HfC (100) on top of GeSe (100)
functional: r²SCAN+rVV10
remark: this method failed a lab check: work of separation
work of separation per unit area: 0.69 J/m^2

NiAl (110) in contact with C-terminated W2C (110) (ζ-Fe2N type)
functional: r²SCAN+rVV10
interface separation energy: 2.83 J/m^2
W_adh (upper limit 2 × metal surface energy): 2.83 J/m^2
contact angle θ: 65 deg
interfacial distance: 1.63 Å

Ta2Te3 (20-1) on top of Nb (110)
functional: r²SCAN+rVV10
work of separation per unit area: 1.57 J/m^2
minimum distance across the interface d_min: 2.68 Å
Φ(Ta2Te3) − Φ(Nb): 0.21 eV

P21/c HfO2(11-1) on P-4m2 HgCdTe2(001) [zincblende (100)]
functional: r²SCAN+rVV10
work of separation per unit area: 0.36 J/m^2
minimum distance across the interface d_min: 2.56 Å
interface dipole (ID): 0.02 eV

LaH2 (111) on top of Ta3AlC2 (0001)
functional: r²SCAN+rVV10
work of separation per unit area: 2.58 J/m^2
minimum distance across the interface d_min: 1.86 Å
Φ(LaH2) − Φ(Ta3AlC2): -2.58 eV

PtP2 (100) on top of CaNb2O4 (100)
functional: r²SCAN+rVV10
work of separation per unit area: 1.52 J/m^2
minimum distance across the interface d_min: 2.52 Å
interface dipole (ID): 1.57 eV

B6As (0001) on top of Cu2O (111)
functional: r²SCAN+rVV10
work of separation per unit area: 2.96 J/m^2
minimum distance across the interface d_min: 1.45 Å
interface dipole (ID): 0.87 eV

Bi4Ge3O12 (100) on top of MgIn2S4 (100)
functional: r²SCAN+rVV10
work of separation per unit area: 1.05 J/m^2
minimum distance across the interface d_min: 1.89 Å
interface dipole (ID): -0.21 eV

In4Sn3O12 (001) on top of SrH2 (100)
functional: r²SCAN+rVV10
work of separation per unit area: 1.50 J/m^2
minimum distance across the interface d_min: 1.75 Å
interface dipole (ID): 0.41 eV

Cu2HgSiSe4 (010) on top of Se (10-10)
functional: r²SCAN+rVV10
work of separation per unit area: 0.24 J/m^2
minimum distance across the interface d_min: 2.43 Å
interface dipole (ID): 0.11 eV

Pb(001) on Ni2Si(101) (Co2Si structure)
functional: r²SCAN+rVV10
interface separation energy: 1.71 J/m^2
W_adh (upper limit 2 × metal surface energy): 0.93 J/m^2
contact angle θ: 0 deg
interfacial distance: 1.96 Å

cubic BN (110) on top of HgCdTe2 (001) [zincblende (100)]
functional: r²SCAN+rVV10
work of separation per unit area: 0.26 J/m^2
minimum distance across the interface d_min: 3.12 Å
interface dipole (ID): -0.14 eV

Ag (001) in contact with Nb2O5 (110) (B-type pentoxide type)
functional: r²SCAN+rVV10
remark: this method failed a lab check: a work of adhesion's change between two substrates
interface separation energy: 0.76 J/m^2
W_adh (upper limit 2 × metal surface energy): 0.76 J/m^2
contact angle θ: 115 deg

Cu (001) in contact with TeO2 (101) (paratellurite type)
functional: r²SCAN+rVV10
remark: this method failed a lab check: a work of adhesion's change between two substrates
interface separation energy: 0.85 J/m^2
W_adh (upper limit 2 × metal surface energy): 0.85 J/m^2
contact angle θ: 125 deg

TaP (101) on top of AlTi4N3 (0001)
functional: r²SCAN+rVV10
work of separation per unit area: 4.47 J/m^2
minimum distance across the interface d_min: 2.29 Å
Φ(TaP) − Φ(AlTi4N3): -0.18 eV

SbI3 (0001) on top of Cu2CdSiS4 (010)
functional: r²SCAN+rVV10
work of separation per unit area: 0.24 J/m^2
minimum distance across the interface d_min: 3.55 Å
interface dipole (ID): -0.08 eV

Ru (0001) in contact with TaB (101) (CrB type)
functional: r²SCAN+rVV10
interface separation energy: 4.70 J/m^2
W_adh (upper limit 2 × metal surface energy): 4.70 J/m^2
contact angle θ: 63 deg
interfacial distance: 1.76 Å

PrMg2 (110) on top of In2O3 (110)
functional: r²SCAN+rVV10
remark: this method failed a lab check: work of separation
work of separation per unit area: 2.98 J/m^2

ScAuSn (110) on top of AgAlSe2 (101)
functional: r²SCAN+rVV10
work of separation per unit area: 1.43 J/m^2
minimum distance across the interface d_min: 2.52 Å
interface dipole (ID): -0.40 eV

In (110) on top of Mo5Si3 (110)
functional: r²SCAN+rVV10
work of separation per unit area: 2.40 J/m^2
minimum distance across the interface d_min: 2.83 Å
Φ(In) − Φ(Mo5Si3): -0.38 eV

Cu (001) in contact with CaMoO4 (001) (scheelite type)
functional: r²SCAN+rVV10
remark: this method failed a lab check: a work of adhesion's change between two substrates
interface separation energy: 0.65 J/m^2
W_adh (upper limit 2 × metal surface energy): 0.65 J/m^2
contact angle θ: 133 deg

W2B (211) on top of GaTe (20-1)
functional: r²SCAN+rVV10
remark: this method failed a lab check: work of separation
work of separation per unit area: 1.17 J/m^2

Ag (111) in contact with Si3N4 (0001) (α-silicon nitride structure)
functional: r²SCAN+rVV10
remark: this method failed its lab check
interface separation energy: 0.97 J/m^2
W_adh (upper limit 2 × metal surface energy): 0.97 J/m^2
contact angle θ: 103 deg

Ag(001) on VSi-ended V3Si(001) (A15 structure)
functional: r²SCAN+rVV10
interface separation energy: 2.59 J/m^2
W_adh (upper limit 2 × metal surface energy): 2.59 J/m^2
contact angle θ: 1 deg
interfacial distance: 2.20 Å

Ti (0001) on top of CdZnTe2 (100) [zincblende (110)]
functional: r²SCAN+rVV10
remark: this method failed a lab check: work of separation
work of separation per unit area: 2.23 J/m^2

Ge2Sb2Te5 (0001) on top of BeO (11-20)
functional: r²SCAN+rVV10
work of separation per unit area: 0.26 J/m^2
minimum distance across the interface d_min: 3.26 Å
interface dipole (ID): -0.05 eV

Pd (111) in contact with SiC (110) (zinc blende structure)
functional: r²SCAN+rVV10
remark: this method failed its lab check
interface separation energy: 3.85 J/m^2
W_adh (upper limit 2 × metal surface energy): 3.78 J/m^2
contact angle θ: 0 deg

rhombohedral Al2O3 (0001) on top of Sb2Te3 (0001)
functional: r²SCAN+rVV10
work of separation per unit area: 0.37 J/m^2
minimum distance across the interface d_min: 2.95 Å
interface dipole (ID): 0.79 eV

CdZnTe2 (100) [zincblende (110)] on top of ScPdSb (110)
functional: r²SCAN+rVV10
work of separation per unit area: 1.51 J/m^2
minimum distance across the interface d_min: 2.61 Å
interface dipole (ID): -0.03 eV

P63/mmc MnBi(10-10) on Fd-3m Si(110)
functional: r²SCAN+rVV10
remark: this method failed a lab check: work of separation
work of separation per unit area: 1.39 J/m^2

P43212 ZnP2(001) on F-43m ZnSe(100)
functional: r²SCAN+rVV10
work of separation per unit area: 0.47 J/m^2
minimum distance across the interface d_min: 2.32 Å
interface dipole (ID): -0.33 eV

Mg2PN3 (100) on top of Bi2MoO6 (120)
functional: r²SCAN+rVV10
work of separation per unit area: 1.19 J/m^2
minimum distance across the interface d_min: 1.90 Å
interface dipole (ID): -1.62 eV